Computed values

Within DFT (PBEsol), orthorhombic RbTl3Ga4Se4Te4 (space group C222) is found to have a formation energy of -0.51 eV/atom.

Within rSCAN, hexagonal hafnium molybdenum tungsten nitride (Hf3MoW2N6) (space group P-62m) (remark: doubtful: it includes the strain energy of another functional's geometry) is found to have a formation energy of -1.00 eV/atom.

Measurements on LiO4Cl (Pnma) find a formation enthalpy of -381 kJ/mol, or -0.6581 eV/atom (298.15 K). Within DFT (PBE), LiO4Cl (space group Cmcm) (remark: doubtful) is found to have a formation energy of -0.55 eV/atom.

Within PBE+D3(BJ), a 2D sheet of monoclinic Hf2ZrS4Te2 (space group C2/m) (1 layer) is found to have a formation energy of -1.29 eV/atom.

rhombohedral copper bismuth oxide (CuBiO3) (space group R-3c) was studied in DFT (PBEsol) (remark: doubtful: it includes the strain energy of another functional's geometry), where its formation energy equals -0.79 eV/atom.

PdAs2 (space group Pa-3) was studied in PET-OMAD-S (machine-learned potential), where its formation energy equals -0.34 eV/atom.

monoclinic BAl3N4 (space group Cm) was studied in RPBE+D3 (remark: doubtful: it includes the strain energy of another functional's geometry), where its formation energy equals -1.06 eV/atom.

monoclinic hafnium cobalt platinum silicide (Hf2CoPt3Si4) (space group Cm) was studied in PET-OMat-S (machine-learned potential), where its formation energy equals -0.76 eV/atom.

Experiment gives GaP (F-43m) a formation enthalpy of -102.5 kJ/mol (cubic, 298 K). Within PBE+D3(BJ), zinc-blende GaP (space group F-43m) is found to have a formation energy of -0.39 eV/atom.

Within DFT (r2SCAN), monoclinic ordered Sc0.6Al0.2In0.2N (space group Cm) (remark: doubtful: it includes the strain energy of another functional's geometry) is found to have a formation energy of -1.49 eV/atom.

Within AM05, monoclinic Sn2Si4C5Ge (space group Pm) (remark: doubtful: it includes the strain energy of another functional's geometry) is found to have a formation energy of 0.30 eV/atom.

Within WC, orthorhombic intermetallic Fe2W2Ni (space group Cmmm) (remark: doubtful: it includes the strain energy of another functional's geometry) is found to have a formation energy of 0.11 eV/atom.

Within DFT (r2SCAN), monoclinic ordered Zr0.5Ti0.5Si (space group P21/m) is found to have a formation energy of -0.86 eV/atom.

As measured, TaC (Fm-3m) has a formation enthalpy of -146.4 kJ/mol, or -0.7587 eV/atom (single crystal, 298 K). rock-salt TaC (space group Fm-3m) was studied in WC (remark: doubtful: it includes the strain energy of another functional's geometry), where its formation energy equals -0.67 eV/atom.

In experiments on Al3Ni2 (P-3m1), the formation enthalpy is -0.585 eV/atom (298 K). Within PBE+D2, delta-Al3Ni2 (space group P-3m1) (remark: doubtful: it includes the strain energy of another functional's geometry) is found to have a formation energy of -0.57 eV/atom.

Within DFT (PBEsol), rhombohedral ordered KTa0.5Nb0.5O3 (space group R3m) (remark: doubtful: it includes the strain energy of another functional's geometry) is found to have a formation energy of -2.66 eV/atom.

Within DFT (PBEsol), GeHf2O6 (space group C2) is found to have a formation energy of -2.83 eV/atom.

monoclinic scandium aluminate (ScAlO3) (space group C2/m) was studied in DFT (r2SCAN) (remark: doubtful: it includes the strain energy of another functional's geometry), where its formation energy equals -3.51 eV/atom.

CsAlBr4 (space group Pnma) was studied in DFT (PBEsol), where its formation energy equals -1.65 eV/atom.

FeSi-type RuGe was studied in rev-vdW-DF2, where its formation energy equals -0.16 eV/atom.

trigonal ordered CuGa0.5In0.5O2 (space group P-3m1) was studied in SevenNet-l3i5 (machine-learned potential), where its formation energy equals -1.20 eV/atom.

monoclinic lanthanum yttrium tantalum oxide (LaYTa2O8) (space group C2) was studied in DFT (PBE), where its formation energy equals -3.31 eV/atom.

Within DFT (PBEsol), tetragonal ordered Hf0.5Zr0.5Si0.5Ge0.5O4 (space group I-4) is found to have a formation energy of -2.91 eV/atom.

Within DFT (PBEsol), tetragonal ordered Hf0.5Zr0.5SiO4 (space group I-4m2) is found to have a formation energy of -3.29 eV/atom.